DFT results

Compound & Space group & Case & Functional & Remark & Result & experimental value \\
\hline
alpha-bismuth triborate & - & +1.5% biaxial strain parallel to (100) & DFT-HSE06 & - & calculated minimum vertical band gap 5.543 eV & - \\
Ag2PtGa & F-43m & - & vdW-DF-cx & - & electronic DOS in a window of about ±0.2 eV centered on the Fermi energy 0.343 states/eV per atom; average band velocity magnitude at E$_F$ 10.12 10⁵ m/s & - \\
cassiterite (tin dioxide) & - & -1.2% biaxial strain parallel to (110) & r²SCAN+D3(BJ) & - & lowest optical phonon frequency at Γ (imaginary shown as negative) 93.24 cm^-1 & - \\
GdPtHgMg & F-43m & - & DFT-PBEsol & - & electronic DOS in a window of about ±0.2 eV centered on the Fermi energy 0.616 states/eV per atom; spin polarization ratio near the Fermi energy -5.44 %; largest atomic spin magnetic moment 6.980 Bohr magnetons & - \\
TaMoSTe$_3$ & P3m1, #156 & -3.6% uniaxial deformation along [1$\bar{1}$00], cell otherwise fixed & rev-vdW-DF2 & - & mean nearest-neighbor separation 2.633 Å; minimum first-shell distance around S 2.447 Å; distance from S to its farthest first-shell neighbor 2.479 Å & - \\
Cd$_5$S$_4$Se & R3m, #160 & under 2 GPa & DFT-PBE & - & m$_e$* 0.11 m_0 & - \\
PdSeO$_3$ (palladium selenite) & - & nanosheet, isotropic in-plane strain of -1.5% & DFT (LDA) & doubtful: it includes the strain energy of another functional's geometry & E$_{strain}$ -1.372 meV/atom & - \\
ReO3-type aluminum fluoride & - & -1% biaxial strain parallel to (001) & DFT (LDA) & - & m$_e$* 0.57 m_0 & - \\
Mg$_4$VN$_4$ & P$\bar{4}$3m, #215 & ferromagnetic (110) planes stacked antiferromagnetically & DFT-PBEsol & - & calculated band gap 0.0 eV & - \\
4H-germanium & - & -1% biaxial strain parallel to (0001) & PW91 & without LO-TO splitting & ω$_{max}$(Γ) 281 cm^-1 & unstrained Ge (diamond type, Fd-3m): highest zone-centre phonon 301 cm⁻¹ (Raman scattering) \\
HfZr2MoC2N2 & Cm & - & DFT-PBEsol & - & mean atomic volume 12 A^3/atom & - \\
SnGeSi$_3$ & R3m, #160 & - & MACE-MPA-0 (machine-learned potential) & - & formation energy from the elements 0.1 eV/atom & - \\
L12 PdCu$_3$ & - & - & DFT-PBE & - & electronic DOS in a window of about ±0.2 eV centered on the Fermi energy 0.373 states/eV per atom; free-carrier plasma energy averaged over all directions 6.813 eV; (ρλ)_avg over directions 8.187 10⁻¹⁶ Ω m² & - \\
MgCdZnTe$_3$ & P3m1, #156 & +0.5% biaxial strain parallel to (0001) & HSE06@PBE & - & calculated minimum vertical band gap 1.669 eV & - \\
AuCu2AsS4 & P-42m & - & WC & without LO-TO splitting & ω$_{max}$(Γ) 322 cm^-1 & - \\
rock-salt YBi & Fm-3m & - & DFT-PBE & - & K$_0$ 54 GPa & - \\
HfTiO$_4$ (hafnium titanate) & Pc, #7 & -1.6% biaxial strain parallel to (001) & PET-OMat-S (machine-learned potential) & - & lowest optical phonon frequency at Γ (imaginary shown as negative) 119.0 cm^-1 & - \\
Zr$_9$Fe$_6$CoIn$_{14}$ & Fm$\bar{3}$m, #225 & - & DFT-PBE & - & formation energy from the elements -0.2 eV/atom & - \\
AgAlSSe & R3m, #160 & - & DFT-PBE & - & calculated band gap 0.0 eV & - \\
Ba$_3$Co$_4$Ge$_{16}$ & I4/mmm, #139 & - & DFT-PBE & - & largest atomic spin magnetic moment 0.000 Bohr magnetons & - \\
GeSiO4 & Cc & +2% biaxial strain in the (100) plane, other dimensions held & BLYP & - & calculated minimum vertical band gap 4.609 eV & - \\
Si$_4$C$_3$Ge & Amm2, #38 & uniaxial strain ∥ [001]: +2% & DFT-r2SCAN & - & electronic DOS in a window of about ±0.2 eV centered on the Fermi energy 0.095 states/eV per atom; E$_{strain}$ 3.857 meV/atom; uniaxial stress (+ tensile, − compressive) 4.929 GPa & - \\
HfNb$_2$Fe$_3$Ga$_6$ & Immm, #71 & - & DFT-PBE & - & unit-cell edge length a 5.134 Å; unit-cell parameter b 8.271 Å; c-axis lattice parameter 17.07 Å & - \\
GeCSi$_6$ & R3, #146 & -3% biaxial strain parallel to (0001) & DFT-r2SCAN & doubtful & E$_{strain}$ 19.36 meV/atom & - \\